Calculated properties

- transition state for gas-phase ligand exchange between Pt(CH3)Cl(CO)2 and Al(CH3)3 to give Pt(CH3)2(CO)2 and Al(CH3)2Cl, along the singlet reaction coordinate: ωB97X-D3(BJ) breaking platinum–chlorine bond distance 2.45 Å, order of the breaking platinum-chlorine bond from Mayer analysis 0.46, breaking aluminum–carbon bond distance 2.04 Å, order of the breaking aluminum-carbon bond from Mayer analysis 0.84, d(Pt–C) of the forming bond 2.59 Å, MBO of the forming Pt–C bond 0.20